DFT results

[HSE06] Zr2TaNbO8F2 (P2), ε_biax = +1.5% in the (001) plane: calculated lowest direct bandgap = 4.912 eV, elastic strain energy = 5.712 meV per atom, mean biaxial stress (tension positive) = 4.501 GPa
[r2SCAN+SOC] MnNi3Ga2 (P-3m1): mean density of states in a window of roughly ±0.2 eV centred on E_F = 0.569 states/eV per atom, maximum local spin moment = 3.787 μ_B, highest atom-resolved orbital moment m_L in absolute value = 0.016 μ_B
[PBEsol] MgCd3S4 (C2/m) (remark: without LO-TO splitting): maximum zone-center phonon frequency (no LO-TO splitting) = 276 cm-1
[optB86b-vdW] Ti2Ru2NiCuAl2 (P-4m2): cell volume per atom = 13.5 A^3/atom
[r2SCAN] HfZr2SiO8 (P-42m): lowest zone-centre optic mode frequency (negative when imaginary) = 99.34 cm-1, ⟨ε_∞⟩ = 4.584, mean long-wavelength refractive index = 2.141, linear birefringence (e-ray index minus o-ray index) = -0.008
[MACE-MPA-0 (machine-learned potential)] TaNb2Mo3 (Cmmm) (remark: without LO-TO splitting): maximum zone-center phonon frequency (no LO-TO splitting) = 235 cm-1
[LDA] BaAu2P4 (I4/mmm): calculated band gap E_g = 0.00 eV
[HSE06] Pt2SSeTe2 (R3m): calculated band gap E_g = 0.00 eV